PBEsol gives orthorhombic Ti$_6$W$_3$Ni$_2$Pd in Immm, orthorhombic a density of states within about 0.4 eV of the Fermi level of 0.656 states/eV per atom, a shear modulus (Hill average) of 84.20 GPa, a Young's modulus (Hill average) of 220.4 GPa, a highest zone-centre vibration of the computed cell of 307.6 cm⁻¹, an energy of mixing from Ti2WNi and Ti2WPd in the Fm-3m structure of 1.908 meV/atom and a Poisson's ratio (Hill average) of 0.309.